Computed values

When a Pt atom occupying a Si site (Pt_Si) in amorphous SiN (atomic ratio Si:N = 42.9:57.1) is calculated with HSE06 hybrid DFT (remark: this method missed its lab check in oxides; a learned potential made the glass; only 3 of 6 sites gave a value), the std. dev. over sites, vertical level vs. VBM, +1 → 0 is 0.86 eV and the std. dev. over sites, vertical level vs. VBM, -1 → 0 is 0.21 eV.
We ran HSE06 hybrid DFT on a Ga atom occupying an Al site (Ga_Al) in amorphous Al-O-N (42.9 at.% O and 14.3 at.% N, balance Al) (remark: this method missed its lab check in oxides; a learned potential made the glass) and found that its std. dev. over sites, vertical level vs. VBM, -1 → 0 is 0.96 eV and its std. dev. over sites, vertical level vs. VBM, -2 → -1 is 0.45 eV.
We ran HSE06 hybrid DFT on Ti at an interstitial site (Ti_i) in amorphous O-Si (33.3 at.% Si, balance O) (remark: this method missed its lab check; a learned potential made the glass; HSE06 spreads holes too much in silica; only 3 of 6 sites gave a value) and found that its std. dev. over sites, vertical level vs. VBM, +1 → 0 is 0.20 eV.
We ran HSE06 hybrid DFT on V on Al's site in amorphous AlN (remark: this method missed its lab check in oxides; a learned potential made the glass) and found that its std. dev. over sites, vertical level vs. VBM, +2 → +1 is 0.26 eV, its std. dev. over sites, vertical level vs. VBM, +1 → 0 is 0.41 eV, its std. dev. over sites, vertical level vs. VBM, 0 → +1 is 0.36 eV and its std. dev. over sites, vertical level vs. VBM, -1 → 0 is 0.47 eV.